Q: What does one-shot HSE06 on r²SCAN+rVV10 orbitals and geometries give for a free-standing (001) film of 8 cation layers cut from antipolar orthorhombic (Pbca) ZrO2 (indexed on a 10.1 × 5.3 × 5.1 Å cell, bare) (remark: not checked against measurements)?
A: The surface energy (mean of both faces) is 1.7 J/m², the energy relative to the bulk monoclinic (P21/c) phase is 400.1 meV per cation and the energy of the crystal that it was cut from relative to the bulk monoclinic (P21/c) phase is 54.5 meV per cation.